Simulation summary

According to r²SCAN, SnO<sub>2</sub> (P42/mnm) heavily doped with I to 1.7×10²¹ cm⁻³ (3.12% substitution of O) (periodic array of neutral dopants, at the undoped r2SCAN lattice, site symmetry m) (remark: not checked against measurements; the host is distorted throughout the cell; another form is close in energy, and other methods may prefer it) has an average I nearest-neighbor distance of 2.580 Å, a d<sub>min</sub>(I–NN) of 2.535 Å, a length of the longest bond between iodine and its nearest neighbours of 2.603 Å, an I displacement from the substitutional site of 0.64 Å, an average nearest-neighbor distance of the replaced atom in the undoped crystal of 2.064 Å and a mean lattice strain Δa/a on cell relaxation of 1.613 %.

According to r²SCAN, ZnSe (space group F-43m) doped with 6.9×10²⁰ cm⁻³ I occupying 3.12% of the Se sublattice (periodic array of neutral dopants, at the undoped r2SCAN lattice, site symmetry -43m) (remark: not checked against measurements) has an average I nearest-neighbor distance of 2.781 Å, an I displacement from the substitutional site of 0.00 Å and an average nearest-neighbor distance of the replaced atom in the undoped crystal of 2.454 Å.